Simulation summary

| Crystal | System | Functional | Remark | Highest occupied level relative to vacuum on the atom side [eV] | LUMO energy relative to the vacuum level on the atom's side [eV] |
|---|---|---|---|---|---|
| Pd adatom on monolayer 1H-MoS2 (free-standing, one S vacancy in the upper face) under 2% biaxial tension | landing site when arriving from above, periodic 80-atom sheet | HSE06+rVV10 on r2SCAN+rVV10 geometries | - | -6.17 | -4.56 |
| one Sb atom on free-standing monolayer 1H-MoS2 with Re in place of one Mo | where it lands, in a periodic sheet of 81 atoms | r2SCAN+rVV10 | - | -4.96 | -4.48 |
| single Ta atom on bicrystalline freestanding monolayer h-BN, 21.8° tilt boundary, 5-7 ring structure with N-N bonds | landing site when arriving from above, periodic 96-atom sheet | HSE06+rVV10 on r2SCAN+rVV10 geometries | the cell has a second, opposite boundary | -4.24 | -2.33 |
| single Re atom on free-standing monolayer 1H-WSe2 with a single W vacancy | landing site when arriving from above, periodic 80-atom sheet | r2SCAN+rVV10 | - | -4.22 | -3.75 |
| Sb adatom on a free-standing 1T-PtSe2 monolayer with a nearest-neighbour Se divacancy across the layer, one vacancy in the top and one in the bottom face | adsorption site, 46-atom periodic sheet | HSE06+rVV10 on r2SCAN+rVV10 geometries | - | -5.83 | -5.29 |
| single Pd atom on free-standing ML 1H-MoSe2 with a pair of nearest-neighbour vacant Se columns | adsorption site, 77-atom periodic sheet | r2SCAN+rVV10 | - | -5.33 | -4.80 |
| one Hf atom on free-standing single-layer 1T-PtSe2 with one Pt atom removed | landing site when arriving from above, periodic 47-atom sheet | r2SCAN+rVV10 | - | -5.76 | -4.44 |
| single Li atom adsorbed on a free-standing 1H-MoS2 monolayer containing one substitutional Re at one Mo site | adsorption site, 81-atom periodic sheet | r2SCAN+rVV10 | - | -4.29 | -3.96 |
| single Cr atom on free-standing monolayer 1H-MoS2 doped with O at both S sites of one column | adsorption site, 81-atom periodic sheet | r2SCAN+rVV10 | - | -5.07 | -4.14 |
| single Mn atom on freestanding 1H-WSe2 monolayer with one Se vacancy in the top Se layer | landing site when arriving from above, periodic 80-atom sheet | HSE06+rVV10 on r2SCAN+rVV10 geometries | - | -5.31 | -3.67 |
| one Mg atom on free-standing monolayer h-BN with a single B vacancy whose 3 rim atoms are replaced by O | where it lands, in a periodic sheet of 71 atoms | r2SCAN+rVV10 | - | -4.51 | -1.31 |
| one Bi atom on free-standing monolayer 1H-MoTe2 with one Te vacancy in the upper face | where it lands from above, in a periodic sheet of 62 atoms | r2SCAN+rVV10 | - | -5.03 | -4.79 |